First-principles data

compound	space group	system	method	remark	surface energy per unit area [J/m²]
AlSb	I-4m2	(100) surface, 13.7 Å film	LDA	doubtful: it includes the strain energy of another functional's geometry	0.58
B2 nickel monoaluminide	Pm-3m	(110)-oriented surface, 12.2 Å thin film	PBEsol	-	1.83
TiMoN2	P-3m1	(10-10) surface, 4.9 Å film	PBEsol	-	2.12
Ga2PAs	C2/m	(100)-oriented surface, 6.6 Å thin film	MACE-MPA-0 (machine-learned potential)	-	0.76